At the HSE06 (partly with r²SCAN force constants) + T-matrix and Boltzmann transport level, Co$_{\mathrm{Si}}$ in diamond cubic silicon (Fd$\bar{3}$m) (charge state q = 0, spin S = 1/2, defect density 1×10²⁰ cm⁻³) (remark: the same calculation in r2SCAN missed its lab check; leaves out scattering by the defect's spin or reorientation; rough, as its electronic state depends on the k-points) shows a mode-averaged phonon-defect scattering rate at 1 THz with only the interatomic force constants (IFCs) perturbed of 3.9 ns⁻¹, a mode-averaged phonon-defect scattering rate at 1.5 THz with only the interatomic force constants (IFCs) perturbed of 46 ns⁻¹, a mode-averaged phonon-defect scattering rate at 2 THz with only the interatomic force constants (IFCs) perturbed of 590 ns⁻¹, a mode-averaged phonon-defect scattering rate at 3 THz with only the interatomic force constants (IFCs) perturbed of 110 ns⁻¹, a mode-averaged phonon-defect scattering rate at 4 THz with only the interatomic force constants (IFCs) perturbed of 130 ns⁻¹ and a mode-averaged phonon-defect scattering rate at 6 THz with only the interatomic force constants (IFCs) perturbed of 110 ns⁻¹.